Computed values

## α-Cs3Sb2Cl9 in P321
r2SCAN-L results
formation energy: -1.60 eV/atom

## SmScO3 (samarium scandium oxide) in #62
BEEF-vdW results
formation energy: -3.54 eV/atom